DFT results

orthorhombic AgInSbSe4 (space group No. 74)
functional: r2SCAN+rVV10
states at Fermi level with spin-orbit coupling: 0.37 per eV per atom

tetragonal BaMgGaSn2 (space group No. 119)
functional: r2SCAN meta-GGA
states at Fermi level with spin-orbit coupling: 0.50 per eV per atom

HfRhIrIn (space group I-4m2)
functional: r2SCAN meta-GGA
states at Fermi level with spin-orbit coupling: 0.24 per eV per atom

TiPt2Au (space group P4/mmm)
functional: r2SCAN meta-GGA
states at Fermi level with spin-orbit coupling: 0.40 per eV per atom

tetragonal Sc4HfPd5 (space group No. 123)
functional: r2SCAN meta-GGA
states at Fermi level with spin-orbit coupling: 0.72 per eV per atom

tetragonal Sr2MgAu3As4 (space group No. 115)
functional: r2SCAN meta-GGA
states at Fermi level with spin-orbit coupling: 0.15 per eV per atom

cubic ordered Hf0.5Zr0.5Ni2 (space group No. 216)
functional: r2SCAN meta-GGA
states at Fermi level with spin-orbit coupling: 0.75 per eV per atom
cohesive energy with spin-orbit coupling: 5.40 eV/atom

rhombohedral InSnBi (space group No. 160)
functional: r2SCAN+rVV10
states at Fermi level with spin-orbit coupling: 0.45 per eV per atom